DFT results

When Sr6Mg7H26 (C2/m, no. 12) is calculated with hybrid DFT (HSE06), the calculated direct gap Eg^dir is 4.32 eV and the calculated band gap including spin-orbit coupling is 3.94 eV.

We ran hybrid DFT (HSE06) on ThZrGe2O8 (I-4m2, no. 119) and found that its calculated direct gap Eg^dir is 5.82 eV, its calculated band gap including spin-orbit coupling is 5.34 eV and its calculated SOC-corrected minimum direct gap is 5.57 eV.

When ordered HgSe0.5S0.5 (I-42d, no. 122) is calculated with hybrid DFT (HSE06), the calculated direct gap Eg^dir is 0.07 eV and the calculated band gap including spin-orbit coupling is 0.00 eV.

When CaBiSe2F (P4/nmm, no. 129) is calculated with hybrid DFT (HSE06), the calculated direct gap Eg^dir is 1.00 eV, the calculated band gap including spin-orbit coupling is 0.41 eV and the calculated SOC-corrected minimum direct gap is 0.41 eV.

We ran hybrid DFT (HSE06) on KCdBr2F (P21/m) and found that its calculated direct gap Eg^dir is 4.62 eV and its calculated band gap including spin-orbit coupling is 4.39 eV.

When Li2Ba2NpS5 (C2/m, no. 12) is calculated with hybrid DFT (HSE06), the calculated direct gap Eg^dir is 2.73 eV.

When cubic K2LiAlF6 (Fm-3m, no. 225) is calculated with hybrid DFT (HSE06), the calculated direct gap Eg^dir is 10.22 eV and the calculated band gap including spin-orbit coupling is 10.21 eV.

We ran hybrid DFT (HSE06) on Cu3In3Ta2S8 (C2) and found that its calculated direct gap Eg^dir is 2.81 eV, its calculated band gap including spin-orbit coupling is 2.66 eV and its calculated SOC-corrected minimum direct gap is 2.78 eV.

We ran hybrid DFT (HSE06) on La2CuSnO6 (P21/m) and found that its calculated direct gap Eg^dir is 3.36 eV and its calculated band gap including spin-orbit coupling is 3.28 eV.

When CdGeTeO6 (P-31c, no. 163) is calculated with hybrid DFT (HSE06), the calculated direct gap Eg^dir is 3.93 eV, the calculated band gap including spin-orbit coupling is 3.84 eV and the calculated SOC-corrected minimum direct gap is 3.92 eV.

We ran hybrid DFT (HSE06) on Ca3ZnCoO6 (C2/c, no. 15) and found that its calculated direct gap Eg^dir is 2.90 eV.

We ran hybrid DFT (HSE06) on Rb2YbI4 (I4/mmm) and found that its calculated direct gap Eg^dir is 3.12 eV, its calculated band gap including spin-orbit coupling is 2.51 eV and its calculated SOC-corrected minimum direct gap is 2.51 eV.

When SrYb(CN2)Cl2 (Cm) is calculated with hybrid DFT (HSE06), the calculated direct gap Eg^dir is 3.03 eV, the calculated band gap including spin-orbit coupling is 2.36 eV and the calculated SOC-corrected minimum direct gap is 2.41 eV.

We ran r2SCAN+rVV10 on K6CdBr8 (Fm-3m) and found that its calculated direct gap Eg^dir is 4.01 eV.

When copper cobaltite (R3m, no. 160) is calculated with hybrid DFT (HSE06), the calculated direct gap Eg^dir is 2.05 eV. Experimentally, CuCo2O4 (spinel, Fd-3m) has an optical gap of 1.38 eV (powder, direct transition, 32 nm crystallites, diffuse reflectance).

We ran hybrid DFT (HSE06) on VCrAl (C2/m, no. 12) and found that its calculated direct gap Eg^dir is 0.78 eV.

We ran hybrid DFT (HSE06) on Cs2InVI6 (C2/m, no. 12) and found that its calculated direct gap Eg^dir is 1.09 eV and its calculated band gap including spin-orbit coupling is 1.02 eV.

When C6H28As4N2O20Zn4 (P-1, no. 2) is calculated with hybrid DFT (HSE06), the calculated direct gap Eg^dir is 5.43 eV and the calculated band gap including spin-orbit coupling is 5.35 eV.

When FrHTe (Amm2, no. 38) is calculated with hybrid DFT (HSE06), the calculated direct gap Eg^dir is 1.59 eV, the calculated band gap including spin-orbit coupling is 1.07 eV and the calculated SOC-corrected minimum direct gap is 1.41 eV.

We ran hybrid DFT (HSE06) on K2ZnPb (Cmcm, no. 63) and found that its calculated direct gap Eg^dir is 0.80 eV, its calculated band gap including spin-orbit coupling is 0.58 eV and its calculated SOC-corrected minimum direct gap is 0.90 eV.

We ran hybrid DFT (HSE06) on CaBi2O4 (C2/m, no. 12) and found that its calculated direct gap Eg^dir is 3.17 eV, its calculated band gap including spin-orbit coupling is 2.81 eV and its calculated SOC-corrected minimum direct gap is 3.11 eV.

We ran hybrid DFT (HSE06) on Na2V3SeS6 (Amm2, no. 38) and found that its calculated direct gap Eg^dir is 1.10 eV.

We ran hybrid DFT (HSE06) on C17H8Br2F4O2 (P-1, no. 2) and found that its calculated direct gap Eg^dir is 2.48 eV and its calculated band gap including spin-orbit coupling is 2.47 eV.

We ran hybrid DFT (HSE06) on In4SnTe7 (Pmn21, no. 31) and found that its calculated direct gap Eg^dir is 1.53 eV, its calculated band gap including spin-orbit coupling is 1.43 eV and its calculated SOC-corrected minimum direct gap is 1.51 eV.